Simulation summary

* gaseous Co(CO)(NO)(py)⁺, doublet, cation of: carbonyl(nitrosyl)(pyridine)cobalt: ωB97X-D3(BJ) Hirshfeld charge q(Co) 0.31 e, CO ligand charge (Hirshfeld) 0.18 e, net Hirshfeld charge of the nitrosyl ligand 0.10 e, Hirshfeld charge on the pyridine ligand 0.41 e, net Hirshfeld spin population at the Co site 1.88, Hirshfeld spin population of the CO ligand -0.01